DFT results

When Mo(CH2CHCHCH2)3* → Mo(CH2CHCHCH2)2(CH2CHCCH2)* + H* on Mo(110) precovered with 9.1 CO/nm² (supercell area of 1.75 nm²) is calculated with RPBE//rev-vdW-DF2 (remark: it binds differently on the clean surface), the energy of the transition state less that on the clean surface, both relative to the gas is 6.01 eV.
We ran optB88-vdW//rev-vdW-DF2 on the reaction Ru(acac)3* → Ru(acac)2* + acac* on Al-terminated RuAl(100) precovered with 14.9 Al per nm² (1.61 nm² cell, acac: acetylacetonate) (remark: the same calculation in rev-vdW-DF2 missed its lab check on clean surfaces' barriers; the layer is metastable; the clean surface's value is doubtful; it binds differently on the clean surface) and found that its energy of the transition state less that on the clean surface, both relative to the gas is -0.59 eV.
When the reaction Ir(EtCp)(cod)* + O* → Ir(cyclo[CCH2CH2CHCHCH2CH2CH])(EtCp)* + OH* on Ir(211) precovered with 7.7 O per nm² (1.82 nm² cell, cod: 1,5-cyclooctadiene) is calculated with optB88-vdW//rev-vdW-DF2 (remark: the same calculation in rev-vdW-DF2 missed its lab check on clean surfaces' barriers; the clean surface was searched harder than the layer; it binds differently on the clean surface; the clean surface's cell may differ in width), the energy of the transition state less that on the clean surface, both relative to the gas is 3.27 eV.
When the reaction Co(iPr-dad)2* → Co(CH3CH(CH3)NCHCNCH(CH3)CH3)(iPr-dad)* + H* on Si-terminated CoSi2(111) precovered with 6.1 Co per nm² (1.49 nm² cell, iPr-dad: 1,4-diisopropyl-1,4-diazabutadiene) is calculated with optB88-vdW//rev-vdW-DF2 (remark: the same calculation in rev-vdW-DF2 missed its lab check on clean surfaces' barriers; it binds differently on the clean surface), the energy of the transition state less that on the clean surface, both relative to the gas is -2.53 eV.
We ran r²SCAN+rVV10//rev-vdW-DF2 on AlI3(ads) → AlI2(ads) + I(ads) on Al3Ti(110) (Al termination, F precoverage 15.0 nm⁻²) (supercell area of 1.4 nm²) (remark: the same calculation in rev-vdW-DF2 missed its lab check on clean surfaces' barriers; the layer has a lower arrangement that the search missed; the surface itself rearranges; the layer rearranges into a higher form than its reference, and a lower one may exist; may include a further rebuilding of the surface; only an estimate, as no saddle converged; it binds differently on the clean surface) and found that its energy of the transition state less that on the clean surface, both relative to the gas is 2.49 eV.
We ran RPBE//rev-vdW-DF2 on dissociation of adsorbed SiH3N(CH3)2 into adsorbed N(CH3)2 and SiH3 on the Si-terminated (112) surface of tetragonal MoSi2 carrying 8.1 CO per nm² (supercell area of 1.24 nm²) (remark: the layer has a lower arrangement that the search missed; the surface itself rearranges; counts from the reactant's rearranged layer; the top may be too high, as its layer is in a higher form than the reactant's; may include a further rebuilding of the surface; it binds differently on the clean surface) and found that its energy of the transition state less that on the clean surface, both relative to the gas is 3.68 eV.
We ran rev-vdW-DF2 on the reaction Ru(C6H6)(chd)* → Ru(C6H6)* + chd* on Ru(10-15) precovered with 1.2 chd per nm² (1.69 nm² cell, chd: 1,3-cyclohexadiene) (remark: this method missed its lab check on clean surfaces' barriers; DFT didn't follow the whole path; it binds differently on the clean surface) and found that its energy of the transition state less that on the clean surface, both relative to the gas is 0.58 eV.
When SiHCl3(ads) → SiCl3(ads) + H(ads) on Mo3Si(110) (Si termination, O precoverage 16.3 nm⁻²) (supercell area of 1.35 nm²) is calculated with optB88-vdW//rev-vdW-DF2 (remark: the same calculation in rev-vdW-DF2 missed its lab check on clean surfaces' barriers; the surface itself rearranges; counts from the reactant's rearranged layer; the top may be too high, as its layer is in a higher form than the reactant's; the search may have missed a lower arrangement of the layer; may include a further rebuilding of the surface; only an estimate, as no saddle converged; it binds differently on the clean surface; the clean surface's value is doubtful), the energy of the transition state less that on the clean surface, both relative to the gas is 1.14 eV.